{"compound": "tetragonal ReBe16Sn15As32 (rhenium beryllium tin arsenide)", "space_group": "P-4, no. 81", "method": "r2SCAN", "bulk modulus [GPa]": 69}
{"compound": "hexagonal Sc5Si3 (scandium silicide)", "space_group": "P6_3/mcm, no. 193", "method": "PBEsol", "bulk modulus [GPa]": 90}
{"compound": "hexagonal Hf-Ru-Ga compound HfRuGa", "space_group": "P-62m, no. 189", "method": "r2SCAN", "bulk modulus [GPa]": 191}
{"compound": "tetragonal Er2Fe3Si5 (erbium iron silicide)", "space_group": "P4/mnc, no. 128", "method": "r2SCAN", "bulk modulus [GPa]": 140}